## V2CrCu [P4/mmm]
MS-B86bl results
density of electronic states g(E) within roughly 0.2 eV on either side of the Fermi level: 0.941 states/eV per atom
average Fermi velocity: 2.514 10⁵ m/s

## CoIrGeSi3 [R3m]
MACE-MPA-0 (machine-learned potential) results
E_f: -0.4 eV/atom

## Fe6AlGaSi4 [P6/mmm]
rVV10 results
V/N: 14 Å^3/atom

## SrBiFeZrO6 [R3]
TASK results
remark: not the ground state; doubtful
reciprocal of the direction-averaged inverse hole effective mass: 1.550 m_e